formula, symmetry, case, theory, remark, result, measured
YCuAu2, I4/mmm, on the lattice of YPtAu2, HSE06, -, density of electronic states g(E) within roughly 0.2 eV on either side of the Fermi level 0.378 states/eV per atom; avg. Fermi velocity v_F 6.087 10⁵ m/s, -
Cd2Sn2AsSb3, C2, uniaxial strain ε = -1.5% along [100], r²SCAN, -, calculated band gap 0.00 eV, -
PdGeS4, P2/m, at 2 GPa, r²SCAN+rVV10, without LO-TO splitting, highest-frequency Γ mode without LO–TO splitting 366 cm^-1, -
LiMg2NS, P4/mmm, -, rMGGAC, -, 50th-percentile optical transition energy 7.115 eV, -
TaPt, P4/nmm, -3% (100) biaxial strain, r²SCAN+D3(BJ), -, density of electronic states g(E) within roughly 0.2 eV on either side of the Fermi level 0.473 states/eV per atom; avg. Fermi velocity v_F 5.577 10⁵ m/s; strain energy 24.06 meV/atom; average in-plane stress (tensile positive) -7.620 GPa, -
Heusler GdPd2In, -, "+2% equibiaxial strain in (001), other strain components zero", optB88-vdW+U, -, net magnetic moment μ 1.81 μB per atom, -
Sc2InAlN4, P3m1, -, LDA+SOC, -, reciprocal of the direction-averaged inverse hole effective mass 0.645 m_0; G_Hill 53.29 GPa; Hill Young's modulus E_H 144.0 GPa; stiffness matrix element C11 251.2 GPa; stiffness matrix element C12 131.9 GPa, -
ScAgSe2, P2/m, -, LDA, doubtful: it includes the strain energy of another functional's geometry, formation energy from the elements -1.03 eV/atom, -
Mo2PtCu, Pmm2, -, rSCAN, doubtful: it includes the strain energy of another functional's geometry, formation energy from the elements -0.06 eV/atom, -
RhNiCu, P4mm, -, BEEF-vdW, -, density of electronic states g(E) within roughly 0.2 eV on either side of the Fermi level 1.259 states/eV per atom; spin polarization near the Fermi level -37.60 %; maximum local spin moment 0.718 μB, -
Ca3BN3, P4/mmm, -, rev-vdW-DF2, -, lowest zone-centre optic mode frequency (negative when imaginary) 113.1 cm^-1, -
A15 Nb3Rh, -, "+2% equibiaxial strain in (111), other strain components zero", MACE-MPA-0 (machine-learned potential), without LO-TO splitting, highest-frequency Γ mode without LO–TO splitting 224 cm^-1, -
KTlI2, R3m, +1.5% uniaxial strain along [11-20], WC, -, average volume per atom 42.6 Å³ per atom, -
BaMgSe2, Cmcm, -, PBEsol, without LO-TO splitting, highest-frequency Γ mode without LO–TO splitting 317 cm^-1, -
BaMgO2, P4/nmm, -, SevenNet-l3i5 (machine-learned potential), without LO-TO splitting, highest-frequency Γ mode without LO–TO splitting 507 cm^-1, -
HfZrSn2O8, Immm, -, PBEsol, -, static k value 18.9, -
ScTiAg4Al2, P4/mmm, -, PET-OMat-S (machine-learned potential), -, average volume per atom 17.3 Å³ per atom, -
Zn2Ge2P3Sb, C2, uniaxial strain ε = -2.4% along [010], DD-r²SCANH, -, calculated band gap 1.34 eV, -
BaO, F-43m, -, DD-r²SCANH, -, calculated smallest direct gap 5.834 eV, "BaO (NaCl type, Fm-3m): smallest direct gap = 3.98 eV (single crystal, 2 K, direct gap at X point)"
VMn3Ge2C2, P3m1, -, BEEF-vdW, -, calculated band gap 0.00 eV, -
ZnPbSn2P3Sb, P1, +0.5% (100) biaxial strain, HSE06, -, average volume per atom 27.5 Å³ per atom, -
HfSe2 (hafnium diselenide), Pnma, -, r²SCAN, -, lowest zone-centre optic mode frequency (negative when imaginary) 20.21 cm^-1, -
B2 MnPd, Pm-3m, "+2.4% biaxial strain in the (001) plane, other dimensions held", r²SCAN, not the ground state; doubtful, avg. Fermi velocity v_F 5.691 10⁵ m/s; strain energy 9.787 meV/atom, -
MgNa2SnTe4, I-4, -, r²SCAN, doubtful: it relaxed to a cell whose proportions differ from the given one's by over 8%, calculated band gap 1.68 eV, -